First-principles data

Compound; System; Method; Remark; Quadrupole coupling C_Q of ⁶⁷Zn [MHz]; Field-gradient asymmetry η
amorphous InGaZnO₄ generated with a cooling rate of 270 K/ps; "Zn atom (bonded to 4 O and 1 H; to 4 O without the defect; 1.82 Å from the defect) at interstitial H (charge -1; as H on metal; nearest metals Ga at 1.7 Å, Zn at 1.8 Å, Zn at 2.6 Å, In at 3.0 Å and Ga at 3.1 Å)"; r²SCAN; "such values missed their lab check; a learned potential made the glass; usually not the lowest form at this charge"; 20.2; 0.15